| Formula | Case | Theory | Remark | Log10 of the rate constant of the reaction from the adsorbed state in s⁻¹ (250 °C) |
|---|---|---|---|---|
| bare Mo(110) surface | reaction [C4H12O3Si]* + Mo(CO)6 → [C4H12O3Si]Mo(CO)5* + CO at a full inhibitor layer of butyltrihydroxysilane (bound by Si(nBu)(OH)3 → SiC4H11O3* + ½ H2; 5.2 per nm²), less one molecule per cell,, supercell area 1.54 nm², p_gas = 10 Pa | transition-state theory on rev-vdW-DF2//r2SCAN+rVV10 | not checked against measurements; from a constrained structure, not a true saddle; the reference layer relaxed to a lower form; with estimated vibrations | -37.2 |
| Cu2O(100) with 5.6 bridging OH per nm² (a model of copper's native oxide), carrying the product of O-H* + MoO2(acac)2 → O-MoO2(acac)* + Hacac | reaction MoO2(acac)* + H2 → MoHO(OH)(acac)*, supercell area 1.43 nm², p_gas = 10 Pa | transition-state theory on optB88-vdW//r2SCAN+rVV10 | not checked against measurements; the precursor's own reaction is doubtful; with estimated vibrations | -1.8 |
| bare Ru(0001) surface | reaction [C5H14NSi]* + Hf(OtBu)4 → OtBu* + [C5H14NSi]Hf(OtBu)3* (Hf(OtBu)4 = tetrakis(tert-butoxo)hafnium) at a full inhibitor layer of (dimethylamino)trimethylsilane (bound by SiMe3(NMe2) → SiC5H14N* + ½ H2; 1.9 per nm²), supercell area 1.57 nm², p_gas = 10 Pa | transition-state theory on r2SCAN+rVV10 | not checked against measurements; a structure isn't fully relaxed; from a constrained structure, not a true saddle; with estimated vibrations | -15.8 |
| amorphous HfO2 with 6.7 OH per nm² | reaction O-H* + HfCpCl3 → O-HfCl3* + CpH (HfCpCl3 = trichloro(cyclopentadienyl)hafnium) at a full inhibitor layer of aniline (bound by aniline + OH* → C6H6N* + H2O; 4.2 per nm²), less one molecule per cell,, 1.19 nm² cell, gas at 10 Pa | transition-state theory on optB88-vdW//r2SCAN+rVV10 | not checked against measurements; one patch of a glass that a learned potential made; with estimated vibrations | -0.6 |